aqueous [Mn(HO2)2(H2O)4], octahedral, sextet, ligand bound by 2 O, protonated at O ×2; ligand, in any protonation state: peroxide; B3LYP-D4/C-PCM with 12 explicit outer waters; average distance between Mn and the ligand's coordinating O: 2.119 Å; mean Mn–O(H2O) bond length: 2.295 Å; number of H-bonds donated to outer-shell waters: 8; number of hydrogen bonds donated to the solute by outer-shell water molecules: 7
slab model of the orthorhombic Pca21 Hf₀.₅Zr₀.₅O₂ (001) surface (free-standing, 6 cation layers), polar axis c, Hf and Zr in alternate planes, 1×2 cell, with 2 × (OH⁻ added on the positive face and H⁺ added on the negative face), doped with 2 Y for Hf and 1 O vacancy per 53 Å² cell, dopants in the outermost cation layer at the polarization's positive face; r2SCAN+rVV10 (remark: not checked against measurements; includes a lasting rearrangement of the host; sensitive to the arrangement of H); ΔE_vac(doped) − ΔE_vac(undoped) with ΔE_vac taken as positive minus negative polar face: 0.13 eV